Simulation summary

Task: estimate the r2SCAN meta-GGA result for S5Se2TeZn8 (space group P-4, #81).
Answer: density 4.71 g/cm³ and cohesive energy 2.99 eV/atom

Task: estimate the DFT (PBEsol) result for Heusler InNi2Ti.
Answer: density 8.46 g/cm³, energy above competing phases 24 meV/atom and states at Fermi level 0.91 per eV per atom

Q: What does r2SCAN meta-GGA give for hexagonal lanthanum(III) oxide (space group P-3m1, #164)?
A: The density is 6.58 g/cm³, the energy above competing phases is -448 meV/atom and the cohesive energy is 6.96 eV/atom.
In experiments on it, the density is 6500 kg/m³, or 6.5 g/cm³ and the cohesive energy is 7.0141 eV per atom (0 K).

Task: estimate the r2SCAN meta-GGA result for Ti3P-type SiTa3.
Answer: density 14.12 g/cm³, energy above competing phases -22 meV/atom, cohesive energy 7.62 eV/atom and states at Fermi level 0.49 per eV per atom
Experiment gives it a density of 14.11 g/cm³ (PTi3 type).

Q: What does r2SCAN meta-GGA give for La3Ti4O12 (space group Pmm2)?
A: The density is 5.64 g/cm³, the energy above competing phases is 24 meV/atom, the cohesive energy is 6.96 eV/atom and the states at Fermi level is 0.28 per eV per atom.

Q: What does r2SCAN+rVV10 give for Ga4O9Tl2 (space group P63/mcm, #193)?
A: The density is 8.08 g/cm³, the energy above competing phases is 33 meV/atom and the cohesive energy is 4.51 eV/atom.

Q: What does r2SCAN meta-GGA give for C4TaW3 (space group P-6m2, #187)?
A: The density is 15.19 g/cm³, the energy above competing phases is 118 meV/atom, the cohesive energy is 7.98 eV/atom and the states at Fermi level is 0.33 per eV per atom.

Q: What does r2SCAN meta-GGA give for Al3Ir (space group P63/mmc, #194)?
A: The density is 7.42 g/cm³, the energy above competing phases is -15 meV/atom, the cohesive energy is 5.22 eV/atom and the states at Fermi level is 0.22 per eV per atom.

Task: estimate the DFT (PBEsol) result for GaIrTi6 (space group Pm-3, #200).
Answer: density 7.39 g/cm³, energy above competing phases 13 meV/atom and states at Fermi level 1.56 per eV per atom

Task: estimate the r2SCAN meta-GGA result for Ni3Be2Zn2 (space group I4/mmm).
Answer: density 7.50 g/cm³, energy above competing phases 26 meV/atom, cohesive energy 3.83 eV/atom and states at Fermi level 0.26 per eV per atom

Task: estimate the r2SCAN meta-GGA result for ErRuIr (space group Imma).
Answer: density 14.66 g/cm³ and states at Fermi level 0.822 per eV per atom

Task: estimate the r2SCAN+U result for CuO3Y (space group Pbcm, #57).
Answer: density 5.51 g/cm³ and energy above competing phases 39 meV/atom

Task: estimate the r2SCAN meta-GGA result for SiTi3 (space group P42/n, #86).
Answer: density 4.35 g/cm³, energy above competing phases 8 meV/atom, cohesive energy 5.21 eV/atom and states at Fermi level 0.69 per eV per atom

Q: What does r2SCAN meta-GGA give for BaNaO6SbTi (space group P4/nmm, #129)?
A: The density is 5.66 g/cm³, the energy above competing phases is 42 meV/atom and the cohesive energy is 5.29 eV/atom.

Task: estimate the r2SCAN meta-GGA result for Cu2OSc2Ti2 (space group I4/mmm, #139).
Answer: density 5.05 g/cm³, energy above competing phases 62 meV/atom, cohesive energy 5.01 eV/atom and states at Fermi level 0.22 per eV per atom

Task: estimate the r2SCAN meta-GGA result for B3TaV (space group Cmcm, #63).
Answer: density 9.52 g/cm³, energy above competing phases 59 meV/atom, cohesive energy 7.01 eV/atom and states at Fermi level 0.38 per eV per atom

Q: What does r2SCAN meta-GGA give for Ca2LiO12Ti2YZr2 (space group P42, #77)?
A: The density is 4.55 g/cm³ and the cohesive energy is 6.68 eV/atom.

Task: estimate the r2SCAN meta-GGA result for O12W5 (space group Aem2, #39).
Answer: density 9.25 g/cm³, energy above competing phases 77 meV/atom and cohesive energy 6.49 eV/atom

Q: What does r2SCAN meta-GGA give for ZnIn2SnN4 (space group Pmn21)?
A: The density is 6.72 g/cm³, the energy above competing phases is 6 meV/atom and the cohesive energy is 3.67 eV/atom.

Task: estimate the r2SCAN meta-GGA result for C9Cs (space group P6/mmm, #191).
Answer: density 2.76 g/cm³, energy above competing phases 19 meV/atom, cohesive energy 6.97 eV/atom and states at Fermi level 0.21 per eV per atom

Q: What does r2SCAN meta-GGA give for AlMg2NaS4 (space group I-42m, #121)?
A: The density is 2.08 g/cm³ and the cohesive energy is 4.01 eV/atom.

Task: estimate the r2SCAN meta-GGA result for Ta3Zn (space group Fm-3m, #225).
Answer: density 14.78 g/cm³, cohesive energy 6.19 eV/atom and states at Fermi level 0.896 per eV per atom

Task: estimate the r2SCAN meta-GGA result for β-NaFeO2-type magnesium silicon nitride.
Answer: density 3.16 g/cm³, energy above competing phases -216 meV/atom and cohesive energy 5.36 eV/atom
In the lab, it shows a density of 3140 kg/m³ (ceramic, 300 K).

Q: What does r2SCAN meta-GGA give for Li4O9Re2 (space group P-3c1, #165)?
A: The density is 5.85 g/cm³, the energy above competing phases is 25 meV/atom and the cohesive energy is 5.16 eV/atom.

Task: estimate the r2SCAN meta-GGA result for Al5O9Ti (space group P-1, #2) (spin-unpolarized).
Answer: density 4.09 g/cm³ and cohesive energy 6.47 eV/atom

Q: What does r2SCAN meta-GGA give for B8C4Mo4Sc2TiV5 (space group Cmmm, #65)?
A: The density is 6.18 g/cm³, the cohesive energy is 6.47 eV/atom and the states at Fermi level is 0.456 per eV per atom.

Q: What does r2SCAN meta-GGA give for Ge2O7Tl2 (space group P21/c, #14)?
A: The density is 7.31 g/cm³, the energy above competing phases is 30 meV/atom and the cohesive energy is 4.21 eV/atom.

Q: What does r2SCAN meta-GGA give for AuInNb6 (space group Pm-3, #200)?
A: The density is 9.93 g/cm³, the energy above competing phases is 34 meV/atom, the cohesive energy is 5.63 eV/atom and the states at Fermi level is 1.50 per eV per atom.

Task: estimate the r2SCAN meta-GGA result for CrB-type manganese monoboride.
Answer: density 6.54 g/cm³, energy above competing phases 11 meV/atom, cohesive energy 5.17 eV/atom and states at Fermi level 0.31 per eV per atom
Experiment gives MnB (orthorhombic, Pnma) a density of 6.45 g/cm³.

Task: estimate the r2SCAN meta-GGA result for Be11Pt5Ti8 (space group Pmm2, #25).
Answer: density 8.05 g/cm³, cohesive energy 5.08 eV/atom and states at Fermi level 0.544 per eV per atom

Task: estimate the r2SCAN+rVV10 result for CuSnY (space group P63/mmc, #194).
Answer: density 6.96 g/cm³, cohesive energy 4.63 eV/atom and states at Fermi level 0.284 per eV per atom

Task: estimate the r2SCAN meta-GGA result for L12 InPt3.
Answer: density 17.97 g/cm³, energy above competing phases -38 meV/atom, cohesive energy 5.29 eV/atom and states at Fermi level 0.78 per eV per atom
Experimentally, it has a density of 18.33 g/cm³ (yixunite, given as specific gravity).